HSE06 run on Ru4Ir5 [I4/mmm] finished: elastic stiffness constant C33 = 659.3 GPa, elastic stiffness constant C44 = 318.7 GPa, Poisson's ratio (Voigt–Reuss–Hill average) = 0.218, polycrystalline longitudinal elastic wave velocity vl = 6.330 km/s, transverse elastic wave velocity in the polycrystal = 3.802 km/s, Debye temperature from elastic constants = 524.1 K
PBEsol run on V2CoIn [Immm] finished: density of states within about 0.2 eV of the Fermi energy = 1.054 states/eV per atom, mean Fermi speed = 2.241 10⁵ m/s
PBEsol run on SnWO5 [C2], +2% strain applied along the [010] axis finished: calculated Eg (direct) = 2.475 eV
PBEsol+D3 run on Ga2SiSe [I-42d] finished: elastic stiffness constant C13 = 50.41 GPa, elastic stiffness constant C33 = 99.27 GPa, elastic stiffness constant C44 = 43.23 GPa, median optical transition energy = 3.382 eV, Poisson's ratio (Voigt–Reuss–Hill average) = 0.284, polycrystalline longitudinal elastic wave velocity vl = 4.994 km/s
r2SCAN run on Co4ZnIn3 [P4/mmm] finished: incompressibility = 160 GPa
HSE06 run on RuNiAl2 [P4/mmm] finished: elastic stiffness constant C13 = 108.0 GPa, elastic stiffness constant C33 = 363.6 GPa, elastic stiffness constant C44 = 110.6 GPa, Poisson's ratio (Voigt–Reuss–Hill average) = 0.251, polycrystalline longitudinal elastic wave velocity vl = 6.994 km/s, transverse elastic wave velocity in the polycrystal = 4.035 km/s
PBEsol run on Rh2Sn3Pb [Fmm2] finished: density of states within about 0.2 eV of the Fermi energy = 0.417 states/eV per atom, Hill-averaged shear modulus GH = 51.23 GPa, Hill Young's modulus EH = 134.2 GPa, Poisson's ratio (Voigt–Reuss–Hill average) = 0.310, polycrystalline longitudinal elastic wave velocity vl = 4.172 km/s, transverse elastic wave velocity in the polycrystal = 2.190 km/s
r2SCAN run on Cs2AgAuSe2 [P-6m2] finished: ΔHf = -0.80 eV atom⁻¹
SevenNet-0+D3(BJ) (machine-learned potential) run on Ba2CaTe3 [P-3m1] finished: incompressibility = 35 GPa
optPBE-vdW run on Au2CoSn [F-43m] finished: magnetic moment per atom = 0.33 μB per atom
r²SCAN+rVV10 run on Ti2ZrMoS8 [P2/m], ε = -2.25% along [100], all other strain components zero finished: magnetic moment per atom = 0.14 μB per atom
HSEsol run on C18H4I4N4S4 [P-1], at 2 GPa finished: calculated bandgap = 2.02 eV
HSE06 run on Li2BaCrO4 [I-42m], spins 90° spiral finished: magnetic moment per atom = 0.00 μB per atom
LDA run on CoNi2Si4 [R-3m] finished: ΔHf = -0.47 eV atom⁻¹
M11 run on Bi2Si3O9 [P63/m], ε = +2.4% along [1-100], all other strain components zero finished: calculated Eg (direct) = 10.70 eV
GW (G0W0 from HSE06) run on InB3N2P2 [Pmm2], +3% equibiaxial strain in (010) finished: calculated Eg (direct) = 0.899 eV, median optical transition energy = 2.865 eV